- SiO₂(101) surface (α-cristobalite) bearing 4.9 OH/nm² as single silanols, reaction O-AlMeCl* + H2O → O-AlCl(OH)* + CH4 (co-reactant's ligand exchange; following O-H* + AlMe2Cl → O-AlMeCl* + CH4; the grafted Al is bonded to one O and one OH of the surface), cell cross-section 1.63 nm² parallel to the surface: HSE06-D3(BJ)//r2SCAN+rVV10 (remark: not checked against measurements) adsorption energy before reaction (negative if bound) -1.10 eV, reaction energy (from the separated reactants to the separated products) -1.37 eV, reaction energy (from the separated reactants to the separated products, at the best site found) -1.55 eV, reaction energy (from the separated reactants to the adsorbed products, before desorption) -1.55 eV, desorption energy of the gaseous product 0.17 eV
- strained Si₀.₅Ge₀.₅(001)-(2×1):H, lattice-matched in plane to Si (strain −2.0%), reaction BH3(g) + H* → BH2* + H2(g) (exchange with a surface group; the two bonds swap partners) at a surface Si atom, cell cross-section 2.36 nm² parallel to the surface: r2SCAN+rVV10 (remark: not checked against measurements; one random arrangement of the alloy) adsorption energy before reaction (negative if bound) -0.83 eV
- otherwise H-passivated 4H-SiC(0001̄) surface with bilayer-high steps, reaction H2O(g) → OH* + H* (dissociative adsorption; OH goes to the Si atom and H to the C atom) at an atom of a step's edge and a top atom bonded to it (bare Si and bare C), cell cross-section 2.62 nm² parallel to the surface: r2SCAN+rVV10 (remark: not checked against measurements) adsorption energy before reaction (negative if bound) -1.00 eV, reaction energy (from the separated reactants to the product) -3.88 eV
- Si(100)-(2×1), with one H on each dimer atom, reaction Si-H* + SiH4 → Si-SiH3* + H2 (ligand exchange on a hydrogen-ended surface), 1.18 nm² cell: HSE06-D3(BJ)//r2SCAN+rVV10 with a ωB97M-V cluster correction (remark: not checked against measurements) adsorption energy before reaction (negative if bound) -0.28 eV, reaction energy (from the separated reactants to the separated products) -0.12 eV, reaction energy (from the separated reactants to the adsorbed products, before desorption) -0.15 eV, desorption energy of the gaseous product 0.04 eV